{"formula": "an isolated pair of neutral Cu and Ga atoms", "case": "lowest electronic state found, the interaction energy over the bare nuclei's repulsion", "xc": "scalar-relativistic r2SCAN", "remark": "not checked against measurements", "V(r)/[Z₁Z₂e²/(4πε₀r)] at a separation of 2 Å": -0.000296}
{"formula": "an isolated pair of neutral Y and Cs atoms", "case": "lowest electronic state found, the interaction energy over the bare nuclei's repulsion", "xc": "scalar-relativistic r2SCAN", "remark": "not checked against measurements", "V(r)/[Z₁Z₂e²/(4πε₀r)] at a separation of 0.35 Å": 0.0941, "V(r)/[Z₁Z₂e²/(4πε₀r)] at a separation of 0.4 Å": 0.0737, "V(r)/[Z₁Z₂e²/(4πε₀r)] at a separation of 0.45 Å": 0.0595, "V(r)/[Z₁Z₂e²/(4πε₀r)] at a separation of 0.5 Å": 0.0491, "V(r)/[Z₁Z₂e²/(4πε₀r)] at a separation of 0.6 Å": 0.0342, "V(r)/[Z₁Z₂e²/(4πε₀r)] at a separation of 0.7 Å": 0.0235}